[r2SCAN] Li4(OH)3I in P2_1/m: mean Bader atomic volume of lithium = 3.3 Å3, mean Bader atomic volume of oxygen = 21.0 Å3, mean Bader atomic volume of hydrogen = 3.4 Å3, mean Bader atomic volume of iodine = 59.1 Å3
[r2SCAN] K3PbIrO6 in R-3c: Ir-site μ_spin magnitude (incl. SOC) = 0.81 Bohr magnetons
[r2SCAN] Y2PdAl8 in P4/mmm: NN Pd–Al separation = 2.55 Å, nearest-neighbour Al–Al distance = 2.76 Å, NN Y–Al separation = 2.99 Å
[r2SCAN] Y3IrPd2Al3 in P-62m: real relative permittivity (n² − k²) at 633 nm = -1.2, imaginary relative permittivity (2nk) at 633 nm = 14
[r2SCAN] ScHfZr4Si4 in P4/m: ρ × λ (worst axis) = 25.5 ×10⁻¹⁶ Ω m², degree of transport spin polarisation = 21 %
[r2SCAN] β-Si3N4 in P6_3/m: elastic stiffness C11 = 438 GPa, elastic stiffness C12 = 198 GPa, elastic stiffness C13 = 113 GPa, elastic stiffness C33 = 570 GPa, elastic stiffness C44 = 109 GPa [expt.: C11 438 GPa (β, gas-pressure sintered polycrystal, single-crystal constants derived from X-ray elastic constants via Kröner model, X-ray diffraction), C12 195 GPa (β, single crystal), C13 127 GPa (β, single crystal), C33 600 GPa (β), C44 117 GPa (β, gas-pressure sintered polycrystal, single-crystal constants derived from X-ray elastic constants via Kröner model, X-ray diffraction)]
[r2SCAN] La6NiAg in I4/mmm: ρ × λ (worst axis) = 51.2 ×10⁻¹⁶ Ω m²
[r2SCAN+rVV10] ordered TlI0.5Br1.5 in Ibam: energy above the hull (EAH) = 63 meV/atom, cohesive energy Ec = 2.39 eV/atom, density ρ = 5.54 g/cc, formation energy with SOC = -0.568 eV/atom
[r2SCAN] Co2RhIr in I-4m2: formation energy from the elements = 0.06 eV/atom
[r2SCAN] RaAlH5 in Pna2_1: NN Al–H separation = 1.69 Å, NN Ra–H separation = 2.76 Å
[r2SCAN] MnIrGe in P-62m: net magnetization = 1.35 μ_B/atom
[r2SCAN+U+rVV10] TlCrBrCl2 in P4/mmm: reflectivity (450 nm) = 11 %, reflectivity (550 nm) = 7 %, reflectivity (633 nm) = 4 %, reflectivity (650 nm) = 4 %